Ce-doped polar orthorhombic Hf0.5Zr0.5O2 (Pca2₁) with Ce on 12.5% of cation sites, biaxially strained (+2%) (111) film, one Hf14Zr14Ce4O64 special quasi-random supercell, monodomain state, direction 1 the long axis and direction 3 the polar axis, with P measured from fluorite; PBEsol (remark: not checked against measurements); piezoelectric constant e33 -1.40 C/m²; piezoelectric constant e31 -2.18 C/m²; piezoelectric constant e32 -1.61 C/m²; piezoelectric constant e15 -0.33 C/m²; piezoelectric constant e24 0.70 C/m²